Calculated properties

| Formula | Space group | Case | Theory | Remark | Formation energy [eV] |
|---|---|---|---|---|---|
| La2PAs | P4/mmm | neutral As vacancy defect, 32 atoms per supercell, pure elements as reference | DFT (r2SCAN) | doubtful: it includes the strain energy of another functional's geometry | 3.50 |
| ScGa4Al3N8 | Cm | neutral Ga-on-Al antisite (site 2 of 3), 32-atom cell, from the pure elements | DFT (LDA) | doubtful: it includes the strain energy of another functional's geometry | 1.90 |
| Nb2Ni3Si Laves phase | - | neutral Nb vacancy defect, 36 atoms per supercell, pure elements as reference | DFT-PBEsol | - | 2.03 |
| K3BiAs6Se12 | P-3 | neutral interstitial K, 44 atoms per supercell, pure elements as reference | hybrid DFT (HSE06) | doubtful: it includes the strain energy of another functional's geometry | 0.19 |
| Ta2Mo | I4/mmm | neutral Ta-on-Mo antisite, 27-atom cell, Ta-rich | hybrid DFT (HSE06) | doubtful: it includes the strain energy of another functional's geometry | 0.21 |
| NbCo3Ni3Al | Amm2 | neutral Co vacancy defect (site 2 of 2), 32 atoms per supercell, pure elements as reference | hybrid DFT (HSE06) | doubtful: it includes the strain energy of another functional's geometry | 1.15 |
| Ba3Au2Zn2As4 | P-3m1 | neutral As vacancy defect (3-fold site), 33 atoms per supercell, pure elements as reference | DFT-PBEsol | doubtful | 2.65 |
| Pt5Se9Te | P1 | neutral Pt vacancy defect (site 2 of 5), 30 atoms per supercell, pure elements as reference | DFT (r2SCAN) | doubtful: it includes the strain energy of another functional's geometry | 3.02 |
| CaSnAs2O8 | C2/m | neutral Ca vacancy defect, 48 atoms per supercell, pure elements as reference | hybrid DFT (HSE06) | - | 11.36 |
| Zr10Ga3Bi3 | P-62m | neutral Zr vacancy defect (next to 2 Bi, 3 Ga and 10 Zr), 32 atoms per supercell, pure elements as reference | PET-MAD-S 1.6 (machine-learned potential) | - | 3.03 |
| Na3Ba3AsSb2 | P-62m | neutral antisite Ba on the Na sublattice, 27 atoms per supercell, pure elements as reference | DFT-PBEsol | - | 0.33 |
| TiTaC | R3m | neutral C vacancy (site 1 of 2), 24-atom cell, from the pure elements | hybrid DFT (HSE06) | doubtful: it includes the strain energy of another functional's geometry | 2.80 |
| Ba3SrFe2O9 | P-3m1 | neutral O vacancy defect (6-fold site), 45 atoms per supercell, pure elements as reference | optB88-vdW | not the ground state; doubtful: it includes the strain energy of another functional's geometry | 2.09 |
| SrIr2In2 | P4/nmm | neutral antisite In on the Ir sublattice (4-fold site), 30 atoms per supercell, pure elements as reference | DFT-PBEsol | - | -0.19 |
| La2NbO5 | I4/m | neutral O vacancy defect (next to 1 Nb), 32 atoms per supercell, pure elements as reference | hybrid DFT (HSE06) | doubtful: it includes the strain energy of another functional's geometry | 4.68 |
| Y4Pd3Cu | Pmm2 | neutral antisite Cu on the Y sublattice (next to 2 Cu and 5 Pd), 32 atoms per supercell, pure elements as reference | DFT (r2SCAN) | - | 2.22 |
| Y7Pt3 | P6_3mc | neutral Y vacancy defect (site 3 of 3), supercell size: 40 atoms, chemical potential limit: Pt-rich | DFT (r2SCAN) | - | 0.48 |
| Sn2Ge3SiN8 | R3m | neutral Sn vacancy defect (6-fold site), 28 atoms per supercell, pure elements as reference | r2SCAN+D3(BJ) | - | 6.94 |
| Sc3ZnO | Pm-3m | neutral Sc vacancy defect, 40 atoms per supercell, pure elements as reference | DFT (LDA) | - | 2.19 |
| CdZnI4 | P-4m2 | neutral I vacancy (next to 2 Zn), 24-atom cell, from the pure elements | r2SCAN+D3(BJ) | - | 3.37 |
| Ag5Cu6Al | Cm | neutral H interstitial, 36-atom cell, from the pure elements | hybrid DFT (HSE06) | doubtful: it includes the strain energy of another functional's geometry | 0.47 |
| ZrSnSe4 | - | neutral Se vacancy defect (site 2 of 3) in a sheet, 36 atoms per supercell, pure elements as reference | DFT-PBEsol | - | 2.05 |
| Ag12CuIn3 | P4/mmm | neutral interstitial In, 32 atoms per supercell, pure elements as reference | DFT-PBEsol | doubtful | 3.36 |
| Mg5In | Cmmm | neutral Mg vacancy defect (site 3 of 3), supercell size: 36 atoms, chemical potential limit: In-rich | hybrid DFT (HSE06) | doubtful: it includes the strain energy of another functional's geometry | 0.70 |
| LuPb2SbO6 | C2/m | neutral interstitial O, 30 atoms per supercell, pure elements as reference | hybrid DFT (HSE06) | doubtful: it includes the strain energy of another functional's geometry | 3.46 |
| SrPd2In | R-3m | neutral interstitial Sr, 32 atoms per supercell, pure elements as reference | PET-MAD-S 1.6 (machine-learned potential) | - | 1.07 |
| MgZn2Te3 | Cmc2_1 | neutral antisite Zn on the Mg sublattice, 24 atoms per supercell, pure elements as reference | DFT-PBEsol | - | 0.86 |
| LaIr2Al3 | P6/mmm | neutral antisite Al on the Ir sublattice, 36 atoms per supercell, pure elements as reference | hybrid DFT (HSE06) | doubtful: it includes the strain energy of another functional's geometry | 1.62 |
| PtInF6 | P-1 | neutral H interstitial, 32 atoms per supercell, pure elements as reference | DFT-PBEsol | - | -1.06 |
| Zr2WMo3 | R-3m | neutral Zr vacancy defect, 24 atoms per supercell, pure elements as reference | hybrid DFT (HSE06) | doubtful: it includes the strain energy of another functional's geometry | 6.73 |
| Ti6BP2 | P-62m | neutral P vacancy defect, 27 atoms per supercell, pure elements as reference | PET-MAD-S 1.6 (machine-learned potential) | - | 4.90 |
| YRhAl4Ge2 | R-3m | neutral Rh-on-Ge antisite, 32-atom cell, from the pure elements | hybrid DFT (HSE06) | doubtful: it includes the strain energy of another functional's geometry | 0.12 |